Simulation summary

Within r2SCAN, an O atom (bonded to 2 In and 2 Zn; 3.30 Å from the defect) at interstitial H (charge -1; as H on metal; nearest metals In at 1.8 Å, Zn at 2.3 Å, Zn at 2.7 Å, Zn at 2.9 Å and Zn at 3.0 Å) in non-crystalline In-Zn oxide of metal composition In:Zn = 1:1 (remark: such values missed their lab check; a learned potential made the glass; usually not the lowest form at this charge; includes a lasting rearrangement of the glass) is found to have a nuclear quadrupole coupling constant C_Q of ¹⁷O of -1.24 MHz and an EFG tensor asymmetry of 0.08.
the fragmentation of an isolated ZrCl4(NH3) molecule into ZrCl4⁻ and NH3 upon electron attachment was studied in ωB97M-V//ωB97X-D3(BJ) (remark: not checked against measurements), where its 0 K thermochemical threshold energy equals -0.74 eV.
Mo replacing Si at the (114)[1-10] STGB in C11b MoSi2 (one antisite atom per 0.81 nm²) was studied in RPBE (remark: not checked against measurements), where its ΔE_seg for the lowest-energy segregation site, bulk MoSi2 substitutional reference (negative = attractive) equals -3.07 eV.
Within transition-state theory on ωB97M-V//r2SCAN+rVV10, tetrakis(dimethylamido)hafnium adsorbed on a full inhibitor layer of (dimethylamino)trimethylsilane (bound by SiMe3(NMe2) + H* → SiC3H9* + C2H7N; 2.7 per nm²), less one molecule per cell, on a-Al2O3 with an OH site density of 7.2 sites/nm² (1.11 nm² cell) (remark: not checked against measurements; one patch of a glass that a learned potential made; the slab has a lower form; with estimated vibrations) is found to have an Arrhenius E_des for intact molecular desorption at 250 °C of 1.06 eV, a log10(k_des/s⁻¹) for molecular desorption at 150 °C of 6.5, a log10(k_des/s⁻¹) for molecular desorption at 250 °C of 8.9 and a log10(k_des/s⁻¹) for molecular desorption at 350 °C of 10.5.
One Xe atom in non-crystalline SiOCN with 11 atom % H (represented by Si40O40N18C10H14) (at one cell's lowest site, centred 2.84 Å from the nearest atom of the undisturbed glass, closest contact Xe to H 2.87 Å) was studied in rev-vdW-DF2 on r2SCAN+rVV10 geometries (remark: not checked against measurements; the glass is a bond-switching model), where its incorporation energy E_inc (free-gas reference, negative means bound) equals -0.34 eV.
Within optB88-vdW//rev-vdW-DF2, Ni3Al4 (space group Ia-3d, cubic) is found to have a heat of formation at 298 K from harmonic phonons of -0.644 eV per atom.
Within transition-state theory on r2SCAN+rVV10, a single Ru adatom on Ag(1 ML, pseudomorphic)/Mo(110) (remark: not checked against measurements; the clean slab's structure differs between functionals; the added element's arrangement is assumed; the prefactor is assumed, and may be tenfold off) is found to have a site-exchange rate per path with a top-layer atom, 25 °C of 0.012 s⁻¹, a site-exchange rate per path with a top-layer atom, 100 °C of 8.8 s⁻¹, a site-exchange rate per path with a top-layer atom, 250 °C of 17000 s⁻¹ and a site-exchange rate per path with a top-layer atom, 400 °C of 1.1e+06 s⁻¹.
HfOsGe (space group P-62m, hexagonal) (r2SCAN structure) was studied in r2SCAN + Boltzmann transport with a constant mean free path (remark: this method missed its lab check; so anisotropic that a polycrystal's value can lie far from the mean), where its n_H(295 K) from the magnitude of the mean Hall coefficient equals 0.796 ×10²² cm⁻³ and its Hall mobility per nanometre of carrier mean free path (T = 295 K) equals 4.89 cm²/Vs.
Within optB88-vdW//rev-vdW-DF2, Rh3P2 (space group P-4m2, tetragonal) (remark: not checked against measurements; has imaginary modes) is found to have an E_form (from solid Rh and black phosphorus) of -0.6 eV per atom.
the aqueous cleavage of the Ga-P bond of Ga(OH)2(H2O)-PH2 (a cluster model of GaP) by HCl (3 further explicit waters, etchant at 1 mol/L, its parts already together, a path on which the metal first binds the new group) was studied in DLPNO-CCSD(T)/CBS//B3LYP-D4 plus ωB97M-V/SMD solvation (remark: this method missed its lab check; the vibrations don't confirm a saddle; includes the metal's uptake of water; the metal may hold too few waters), where its Gibbs energy of activation Δ‡G for TS1 measured from the isolated reactants (formation of the Ga-Cl bond, 25 °C) equals -9.3 kJ/mol.
Within HSE06 on r2SCAN geometries, a Zn atom (bonded to 4 O; 2.64 Å from the defect) at interstitial H (charge -1; as a hydroxyl; nearest metals Zn at 2.4 Å, In at 2.6 Å, Zn at 2.6 Å, In at 2.7 Å and Zn at 2.9 Å) in a-InGaZnO (In:Ga:Zn = 5:1:3) (remark: such values missed their lab check; a learned potential made the glass; it may ionize in a larger cell; metals trap two of the electrons, and in HSE06 such forms are almost never as stable as charge +1; includes a lasting rearrangement of the glass) is found to have a ⁶⁷Zn quadrupole coupling constant (C_Q) of 16.0 MHz.
the reaction cyclo[CH2CH2CH2CHCHCH]* → chd* + H* on Ru(0001) (chd: 1,3-cyclohexadiene) was studied in RPBE//rev-vdW-DF2 (remark: not checked against measurements), where its ΔE_rxn (species adsorbed separately) equals -0.05 eV.
a regular Al-O bond near the interface of orthorhombic Hf0.5Zr0.5O2(100) on amorphous Al2O3 (1.1 Å into the amorphous Al2O3 from interface 1, total charge 0, reaction: Al-O + H2 → Al-H + H-O) was studied in r2SCAN (remark: one path at one site in one model; an end point may not be fully relaxed; not checked against measurements), where its E_TS − E_IS equals 0.71 eV, its E_a,rev equals 0.39 eV and its total-energy change from initial to final state equals 0.32 eV.
A surface Ni atom (bonded to 4 Si, and to Cl of the adsorbate; 0.2 Å above the adsorbate-free surface's top heavy atom) beside intact adsorbed TiCl4 on clean (010) face of orthorhombic NiSi (Pnma, shortest axis b) (coverage 0.89 per nm²) was studied in PBEsol ΔSCF on r2SCAN+rVV10 geometries (remark: its lab check passed, but had no case like this; the thin slab distorts; the surface is metastable, as it has a lower form; may be in another magnetic state; at best metastable, as a reacted form is lower), where its Ni 2p3/2 BE shift from the substrate signal equals -0.70 eV.
an isolated pair of neutral Mn and Br atoms (lowest electronic state found, relative to the separate atoms) was studied in scalar-relativistic Hartree-Fock (remark: not checked against measurements), where its interaction potential at an internuclear distance of 1.2 Å equals 51.00 eV, its interaction potential at an internuclear distance of 1.3 Å equals 33.83 eV, its interaction potential at an internuclear distance of 1.4 Å equals 22.55 eV, its interaction potential at an internuclear distance of 1.5 Å equals 14.95 eV, its interaction potential at an internuclear distance of 1.6 Å equals 9.386 eV and its interaction potential at an internuclear distance of 1.8 Å equals 2.325 eV.
BuNH2 adsorbed on Co(0001), with a full layer of H in fcc hollows (coverage 1.19 per nm², intact) was studied in r2SCAN+rVV10, where its min. d(N–Co), adsorbate N to surface Co equals 2.36 Å and its maximum adsorption-induced C–N bond length change equals 0.015 Å.
Within optB88-vdW//rev-vdW-DF2, the reaction 6 Al(C2H5)3(g) + Ru(CO)4(g) → RuAl6(s) + 9 C2H4(g) + 9 C2H6(g) + 4 CO(g) (remark: this method missed its lab check, putting depositions too far uphill) is found to have a ZPE-uncorrected reaction energy (electronic energies only) of 1.68 eV, a reaction free energy at 200 °C with each gas at 1 bar of -7.73 eV, a reaction free energy at 300 °C with each gas at 1 bar of -9.56 eV and a reaction free energy at 400 °C with each gas at 1 bar of -11.34 eV.
A Si dangling bond (backed by three Si, a centre of the Pb family) near the interface of SiO2/Si(110) interface (0.9 Å into the Si from interface 1, total charge 0, reaction: Si• + HF → Si-F + H) was studied in HISS (remark: one path at one site in one model; the released atom ends up bonded, not free; not checked against measurements), where its IS energy referenced to the separated reactants, neutral dangling bond and gas-phase HF equals 0.11 eV, its apparent activation energy relative to the separated neutral dangling bond and gas-phase HF equals 1.31 eV, its relative energy of the final state (zero: separated neutral dangling bond and HF gas molecule) equals 0.02 eV and its E(separated products) − E(separated reactants) equals 0.23 eV.
The reaction Al-N + HCl → Al-Cl + H-N of one molecule with one Al-N bond in amorphous-phase AlN (lowest found in a search over such bonds) was studied in PBE0-D3(BJ) on r2SCAN+rVV10 geometries (remark: the same calculation in r2SCAN+rVV10 missed its lab check on reaction energies; a learned potential made the glass; the search is unsure in glasses with a metal; the attacked bond doesn't fully break), where its energy of reaction from the separated gas molecule and glass, negative when energetically favored equals -1.08 eV.
the aqueous oxidation of the Ge-Ge bond of Ge(SiH3)2(OH)-GeH3 (a cluster model of SiGe) by peracetic acid (3 further explicit waters, etchant at 1 mol/L, one-step oxidation) was studied in ωB97M-V/SMD//B3LYP-D4 (remark: this method missed its lab check; B3LYP-D4 and ωB97M-V disagree, so the saddle may be misplaced; probably too high, as this functional overestimates saddles with a long O-O bond; ωB97M-V's barriers for Ge and SiGe are far above those from measured etch rates), where its in vacuo electronic energy contribution to the free energy of activation at 25 °C equals 55.2 kJ/mol, its implicit solvation term in ΔG‡ (25 °C) equals 16.7 kJ/mol, its ZPE contribution to ΔG‡ at 25 °C equals 2.6 kJ/mol, its thermal enthalpy component of the free energy barrier at 25 °C equals -0.1 kJ/mol and its -TΔS term in the Gibbs free energy barrier at 25 °C equals 57.5 kJ/mol.
Within CCSD(T)//ωB97X-D3(BJ), the gas-phase electron-impact dissociative ionization Se(SH)2 + e⁻ → SH⁺ + Se(SH) + 2e⁻ (remark: not checked against measurements) is found to have a 0 K thermochemical threshold energy of 12.47 eV.
Within transition-state theory on optB88-vdW//r2SCAN+rVV10, the reaction HfCp(NMe2)3 → C11H22HfN3* + H* (by C-H scission; HfCp(NMe2)3 = (cyclopentadienyl)tris(dimethylamido)hafnium) at a full inhibitor layer of diethyl sulfide (bound by Et2S → C2H5S* + C2H5*; 2.7 per nm²), less one molecule per cell, on pristine W(110) (1.48 nm² cell, gas at 10 Pa) (remark: not checked against measurements; an unconfirmed saddle; assumes that the H is carried off; the inhibitors move aside, over an unknown barrier; with estimated vibrations) is found to have a log10 of net reaction events per site per second at 150 °C, disregarding competing reactions of 3.7, a log10 of net reaction events per site per second at 250 °C, disregarding competing reactions of 1.8 and a log10 of net reaction events per site per second at 350 °C, disregarding competing reactions of 0.4.
Within PBEsol, the band of the O-H stretch of OH bonded to Si (2 modes per cell) at the reacting site before the step O-H* + InMe3 → O-InMe2* + CH4 on Q³ α-cristobalite SiO2(101) surface (4.9 SiOH nm⁻²) (1.6 nm² cell) is found to have an average length of the stretching bonds of 0.979 Å.
a parallel-aligned BN homobilayer undergoing in-plane interlayer translation from Ab Bc to Ab Ca registry (at -4% biaxial strain, sites lettered from the bottom, anions in capitals) was studied in rev-vdW-DF2 (remark: not checked against measurements; sensitive to the choice of valence shells), where its interlayer E_bind equals 21.04 meV/Å², its E_barrier for interlayer sliding equals 3.52 meV per unit cell, its activation energy per unit area for layer sliding equals 0.700 meV/Å² and its maximum lateral force per unit area during interlayer sliding equals 250 MPa.